Within binary-encounter-Bethe (BEB) theory on Hartree-Fock orbitals with an ωB97M-V threshold, gaseous AlMe2(OSiMe3) (name: dimethyl(trimethylsiloxo)aluminium) (remark: not checked against measurements) is found to have a total electron-impact ionization cross section at 10 eV of 0.0541 Å², a total electron-impact ionization cross section at 12 eV of 0.503 Å², a total electron-impact ionization cross section at 15 eV of 2.07 Å², a total electron-impact ionization cross section at 20 eV of 7.29 Å², a total electron-impact ionization cross section at 30 eV of 14.6 Å² and a total electron-impact ionization cross section at 50 eV of 20.5 Å². gaseous Se(SiMe3)F (name: fluoro(trimethylsilyl)selenium) was studied in binary-encounter-Bethe (BEB) theory on Hartree-Fock orbitals with an ωB97M-V threshold (remark: not checked against measurements), where its total electron-impact ionization cross section at 10 eV equals 0.270 Å², its total electron-impact ionization cross section at 12 eV equals 0.831 Å², its total electron-impact ionization cross section at 15 eV equals 2.20 Å², its total electron-impact ionization cross section at 20 eV equals 5.74 Å², its total electron-impact ionization cross section at 30 eV equals 11.0 Å² and its total electron-impact ionization cross section at 50 eV equals 15.3 Å². gaseous Ti(MeCp)Br3 (name: tribromo(methylcyclopentadienyl)titanium) was studied in binary-encounter-Bethe (BEB) theory on Hartree-Fock orbitals with an ωB97M-V threshold (remark: not checked against measurements; Hartree-Fock's electronic state may differ from DFT's), where its total electron-impact ionization cross section at 10 eV equals 0.255 Å², its total electron-impact ionization cross section at 12 eV equals 1.34 Å², its total electron-impact ionization cross section at 15 eV equals 4.96 Å², its total electron-impact ionization cross section at 20 eV equals 11.2 Å², its total electron-impact ionization cross section at 30 eV equals 19.5 Å² and its total electron-impact ionization cross section at 50 eV equals 26.0 Å². gaseous NiCl(NH2) (name: amidochloronickel) was studied in binary-encounter-Bethe (BEB) theory on Hartree-Fock orbitals with an ωB97M-V threshold (remark: not checked against measurements; its ionization threshold is unsure; Hartree-Fock's electronic state may differ from DFT's), where its total electron-impact ionization cross section at 10 eV equals 0.0290 Å², its total electron-impact ionization cross section at 12 eV equals 0.281 Å², its total electron-impact ionization cross section at 15 eV equals 1.37 Å², its total electron-impact ionization cross section at 20 eV equals 3.22 Å², its total electron-impact ionization cross section at 30 eV equals 5.76 Å² and its total electron-impact ionization cross section at 50 eV equals 7.97 Å². gaseous YH2(NH2) (name: amidodihydridoyttrium) was studied in binary-encounter-Bethe (BEB) theory on Hartree-Fock orbitals with an ωB97M-V threshold (remark: not checked against measurements; Hartree-Fock's electronic state may differ from DFT's), where its total electron-impact ionization cross section at 10 eV equals 0.210 Å², its total electron-impact ionization cross section at 12 eV equals 1.16 Å², its total electron-impact ionization cross section at 15 eV equals 2.66 Å², its total electron-impact ionization cross section at 20 eV equals 4.70 Å², its total electron-impact ionization cross section at 30 eV equals 6.91 Å² and its total electron-impact ionization cross section at 50 eV equals 8.36 Å². gaseous MgEt2 (name: diethylmagnesium) was studied in binary-encounter-Bethe (BEB) theory on Hartree-Fock orbitals with an ωB97M-V threshold (remark: not checked against measurements), where its total electron-impact ionization cross section at 10 eV equals 0.478 Å², its total electron-impact ionization cross section at 12 eV equals 1.26 Å², its total electron-impact ionization cross section at 15 eV equals 2.95 Å², its total electron-impact ionization cross section at 20 eV equals 6.52 Å², its total electron-impact ionization cross section at 30 eV equals 11.2 Å² and its total electron-impact ionization cross section at 50 eV equals 14.6 Å². gaseous IrO2H2 (name: dihydridodioxoiridium) was studied in binary-encounter-Bethe (BEB) theory on Hartree-Fock orbitals with an ωB97M-V threshold (remark: not checked against measurements; its ionization threshold is unsure; Hartree-Fock's electronic state may differ from DFT's), where its total electron-impact ionization cross section at 10 eV equals 0.0126 Å², its total electron-impact ionization cross section at 12 eV equals 0.141 Å², its total electron-impact ionization cross section at 15 eV equals 0.508 Å², its total electron-impact ionization cross section at 20 eV equals 1.84 Å², its total electron-impact ionization cross section at 30 eV equals 4.36 Å² and its total electron-impact ionization cross section at 50 eV equals 6.69 Å². gaseous cod (name: 1,5-cyclooctadiene) was studied in binary-encounter-Bethe (BEB) theory on Hartree-Fock orbitals with an ωB97M-V threshold (remark: not checked against measurements), where its total electron-impact ionization cross section at 10 eV equals 0.294 Å², its total electron-impact ionization cross section at 12 eV equals 0.996 Å², its total electron-impact ionization cross section at 15 eV equals 2.68 Å², its total electron-impact ionization cross section at 20 eV equals 6.60 Å², its total electron-impact ionization cross section at 30 eV equals 12.7 Å² and its total electron-impact ionization cross section at 50 eV equals 17.9 Å². Within binary-encounter-Bethe (BEB) theory on Hartree-Fock orbitals with an ωB97M-V threshold, gaseous Ti(OEt)4 (name: tetraethoxotitanium) (remark: not checked against measurements; Hartree-Fock's electronic state may differ from DFT's) is found to have a total electron-impact ionization cross section at 10 eV of 0.0482 Å², a total electron-impact ionization cross section at 12 eV of 0.320 Å², a total electron-impact ionization cross section at 15 eV of 2.20 Å², a total electron-impact ionization cross section at 20 eV of 8.01 Å², a total electron-impact ionization cross section at 30 eV of 17.7 Å² and a total electron-impact ionization cross section at 50 eV of 26.7 Å². gaseous SiClBrI (name: bromochloroiodosilyl radical) was studied in binary-encounter-Bethe (BEB) theory on Hartree-Fock orbitals with an ωB97M-V threshold (remark: not checked against measurements), where its total electron-impact ionization cross section at 10 eV equals 0.214 Å², its total electron-impact ionization cross section at 12 eV equals 0.899 Å², its total electron-impact ionization cross section at 15 eV equals 3.14 Å², its total electron-impact ionization cross section at 20 eV equals 7.01 Å², its total electron-impact ionization cross section at 30 eV equals 11.6 Å² and its total electron-impact ionization cross section at 50 eV equals 14.6 Å². Within binary-encounter-Bethe (BEB) theory on Hartree-Fock orbitals with an ωB97M-V threshold, gaseous OsOCl3 (name: trichlorooxoosmium) (remark: not checked against measurements; Hartree-Fock's electronic state may differ from DFT's) is found to have a total electron-impact ionization cross section at 10 eV of 0.0187 Å², a total electron-impact ionization cross section at 12 eV of 0.157 Å², a total electron-impact ionization cross section at 15 eV of 1.11 Å², a total electron-impact ionization cross section at 20 eV of 4.14 Å², a total electron-impact ionization cross section at 30 eV of 8.76 Å² and a total electron-impact ionization cross section at 50 eV of 12.8 Å². gaseous Si(SiH3)2 (name: bis(silyl)silicon) was studied in binary-encounter-Bethe (BEB) theory on Hartree-Fock orbitals with an ωB97M-V threshold (remark: not checked against measurements), where its total electron-impact ionization cross section at 10 eV equals 0.456 Å², its total electron-impact ionization cross section at 12 eV equals 1.47 Å², its total electron-impact ionization cross section at 15 eV equals 3.39 Å², its total electron-impact ionization cross section at 20 eV equals 6.74 Å², its total electron-impact ionization cross section at 30 eV equals 10.9 Å² and its total electron-impact ionization cross section at 50 eV equals 13.0 Å². Within binary-encounter-Bethe (BEB) theory on Hartree-Fock orbitals with an ωB97M-V threshold, gaseous ZnMe(OtBu) (name: (tert-butoxo)(methyl)zinc) (remark: not checked against measurements) is found to have a total electron-impact ionization cross section at 10 eV of 0.119 Å², a total electron-impact ionization cross section at 12 eV of 0.525 Å², a total electron-impact ionization cross section at 15 eV of 1.81 Å², a total electron-impact ionization cross section at 20 eV of 5.53 Å², a total electron-impact ionization cross section at 30 eV of 11.2 Å² and a total electron-impact ionization cross section at 50 eV of 16.2 Å². Within binary-encounter-Bethe (BEB) theory on Hartree-Fock orbitals with an ωB97M-V threshold, gaseous CoH2Cl (name: chlorodihydridocobalt) (remark: not checked against measurements; its ionization threshold is unsure; Hartree-Fock's electronic state may differ from DFT's; a ground state's spin is unsure; a species has a lower, rearranged form) is found to have a total electron-impact ionization cross section at 10 eV of 0.113 Å², a total electron-impact ionization cross section at 12 eV of 0.715 Å², a total electron-impact ionization cross section at 15 eV of 1.79 Å², a total electron-impact ionization cross section at 20 eV of 3.63 Å², a total electron-impact ionization cross section at 30 eV of 5.94 Å² and a total electron-impact ionization cross section at 50 eV of 7.72 Å². Within binary-encounter-Bethe (BEB) theory on Hartree-Fock orbitals with an ωB97M-V threshold, gaseous BFBr (name: bromofluoroboron) (remark: not checked against measurements) is found to have a total electron-impact ionization cross section at 10 eV of 0.0803 Å², a total electron-impact ionization cross section at 12 eV of 0.259 Å², a total electron-impact ionization cross section at 15 eV of 1.07 Å², a total electron-impact ionization cross section at 20 eV of 2.43 Å², a total electron-impact ionization cross section at 30 eV of 4.40 Å² and a total electron-impact ionization cross section at 50 eV of 6.02 Å². Within binary-encounter-Bethe (BEB) theory on Hartree-Fock orbitals with an ωB97M-V threshold, gaseous Hf(OMe)4(PH3) (name: tetramethoxo(phosphine)hafnium) (remark: not checked against measurements; Hartree-Fock's electronic state may differ from DFT's) is found to have a total electron-impact ionization cross section at 10 eV of 0.0980 Å², a total electron-impact ionization cross section at 12 eV of 0.592 Å², a total electron-impact ionization cross section at 15 eV of 2.68 Å², a total electron-impact ionization cross section at 20 eV of 7.82 Å², a total electron-impact ionization cross section at 30 eV of 16.0 Å² and a total electron-impact ionization cross section at 50 eV of 23.3 Å².